ZnAl2GeN4 (I-42m), interstitial Cl / the study of a defect (r²SCAN, against HSE06's band edges) / defect formation energy (DFE) with EF at the center of the band gap, under defect-favoring growth conditions 8.38 eV / energy to form the interstitial from its elemental reservoir at a mid-gap Fermi level 6.31 eV
tetragonal ScMo2Al4 (I4/mmm) / DFT (r2SCAN) / calculated band gap 0.00 eV